{"formula": "Ti6Al2H", "sg": "No. 164", "xc": "r²SCAN", "net spin moment [Bohr magnetons per atom]": 0.00}
{"formula": "CsMgAlF6", "sg": "No. 216", "xc": "r²SCAN", "net spin moment [Bohr magnetons per atom]": 0.00}